Calculated properties

Co24 Fe5 (I4̄3m, #217), (110)-oriented surface by DFT (r2SCAN) -> work function φ 4.60 eV
Ba3ErMn2O9 (P63/mmc), (10-12) surface by DFT (r2SCAN) -> surface energy 0.96 J m-2
ε-Ag3Sn (Pmmn) by DFT (r2SCAN) -> net magnetic moment μ 0.00 Bohr magnetons per atom
Ni1 O1 Zr3 (Cmcm, #63), (010)-oriented surface, spin-paired calculation by DFT (r2SCAN) -> work function φ 3.53 eV
Nb1 Si1 Ti2 (P4₂/n, #86), double counting: fixed, bands: r2scan, kelvin: 600 by r2SCAN+DMFT at 600 K with a fixed double counting, paramagnetic -> Eg (DMFT, paramagnetic) 0.0 eV, DMFT mass enhancement 1/Z 1.10, Sommerfeld coefficient γ per formula unit from DMFT 8.4 mJ/(mol K²), largest screened local moment along one axis from paramagnetic DMFT 0.10 μB, largest unscreened (instantaneous) local moment along one axis within DMFT 1.73 μB
I2 O1 Sr2 (Ibam, #72) by DFT (r2SCAN) -> density ρ 4.60 g cm⁻³, energy relative to the most stable decomposition products -18 meV per atom, atomisation energy per atom 4.19 eV/atom
Cu1 Si1 Ti1 (Pnma, #62) by DFT (r2SCAN) -> volume 13.6 Å^3/atom
Fe3 Ni1 Si1 (P2₁3, #198) by r2SCAN+DMFT at 600 K with a fixed double counting, paramagnetic -> Eg (DMFT, paramagnetic) 0.0 eV, largest unscreened (instantaneous) local moment along one axis within DMFT 2.17 μB, largest screened local moment along one axis from paramagnetic DMFT 1.37 μB
B1 Ni2 (I4/mcm, #140) by DFT (r2SCAN) -> density ρ 8.32 g cm⁻³, energy relative to the most stable decomposition products -21 meV per atom, atomisation energy per atom 5.43 eV/atom, density of states at the Fermi energy 0.57 per eV per atom [experiment: density = 8.05 g/cm³ (tetragonal, theoretical density)]
Be1 Cu7 (Fm3̄m, #225) by DFT (r2SCAN) -> bulk modulus K 162 GPa
Ti3NiC (Cmcm) by DFT (r2SCAN) -> density ρ 5.41 g cm⁻³, energy relative to the most stable decomposition products 18 meV per atom, atomisation energy per atom 5.87 eV/atom, density of states at the Fermi energy 0.66 per eV per atom
Ca1 Ge2 Mn2 (I4/mmm, #139) by DFT (r2SCAN) -> density ρ 5.18 g cm⁻³, energy relative to the most stable decomposition products -77 meV per atom, atomisation energy per atom 3.78 eV/atom, density of states at the Fermi energy 0.24 per eV per atom
Ga1 Ni3 Ta2 (P6₃/mmc, #194), (112̄0)-oriented surface by DFT (r2SCAN) -> work function φ 4.61 eV
Rh1 Zn4 (I4/m, #87) by DFT (r2SCAN) -> density ρ 8.89 g cm⁻³, energy relative to the most stable decomposition products 40 meV per atom, atomisation energy per atom 2.55 eV/atom, density of states at the Fermi energy 0.31 per eV per atom
antiperovskite Co₃InN, (310)-oriented surface by DFT (r2SCAN) -> surface energy 1.52 J m-2
Ag1 Sn3 Zr5 (P6₃/mcm, #193) by DFT (r2SCAN) -> density ρ 7.80 g cm⁻³, energy relative to the most stable decomposition products 13 meV per atom, atomisation energy per atom 5.10 eV/atom, density of states at the Fermi energy 0.69 per eV per atom
I6 Mg1 Mn2 (P3̄1m, #162) by r2SCAN+U+rVV10 -> maximum magnetic moment on an individual atom 4.62 μB, magnetization 0.00 T, E(lowest non-FM order) − E(FM) -1 meV per magnetic atom
C1 Hf1 Zr1 (Imma, #74), (011)-oriented surface by DFT (r2SCAN) -> surface energy 2.39 J m-2
La3 Ru1 Si3 (C2/m, #12) by DFT (r2SCAN) -> volume 23.8 Å^3/atom
Cr3 N1 Ta3 (Fd3̄m, #227) by DFT (r2SCAN) -> G 141 GPa, elastic modulus (E) 358 GPa
In2 Si1 Te1 (I4̄2d, #122) by DFT (r2SCAN) -> heat of formation -0.17 eV/atom
As4 Se8 Si1 (F4̄3m, #216), (311)-oriented surface by r2SCAN+rVV10 -> surface energy 0.31 J m-2
B1 F5 Mg1 (C2/c, #15) by r2SCAN+rVV10 -> bulk modulus K 40 GPa
α-Cu(IO₃)₂ by r2SCAN+U+rVV10 -> G 23 GPa, elastic modulus (E) 58 GPa
millerite (NiS) (R3m) by DFT (r2SCAN) -> density ρ 5.43 g cm⁻³, energy relative to the most stable decomposition products 32 meV per atom, atomisation energy per atom 4.26 eV/atom, density of states at the Fermi energy 0.38 per eV per atom [experiment: density = 5.41 g/cm³ (millerite), cohesive energy = 4.12 eV per atom (millerite)]
Al2 Be1 N4 Si1 (I4̄, #82), (100)-oriented surface by DFT (r2SCAN) -> surface energy 4.55 J m-2
Ca2Fe7O11 (C2/m) by hybrid DFT (HSE06) -> theoretical Eg^dir 1.51 eV, density ρ 5.08 g cm⁻³, energy relative to the most stable decomposition products 22 meV per atom
Al1 Bi1 S2 (P2₁, #4) by DFT (r2SCAN) -> volume 25.4 Å^3/atom
H4 Ti1 V1 (R3̄m, #166) by DFT (r2SCAN) -> maximum magnetic moment on an individual atom 1.14 μB, magnetization 0.00 T, spin polarization ratio at the Fermi energy (absolute value) 0.00 %, E(lowest non-FM order) − E(FM) -26 meV per magnetic atom
Mg1 Te1 (F4̄3m, #216) by derived from the RPA on a second structure type (on r2SCAN's orbitals) -> absolute RPA energy difference from the rock-salt structure 49 meV per atom
B1 H3 Li1 (P2₁/c, #14) by r2SCAN+rVV10 -> volume 7.3 Å^3/atom
Nb2OsB2 (P4/mnc) by the RPA on the volume (on r2SCAN's orbitals) -> volume in the random-phase approximation 11.89 Å^3/atom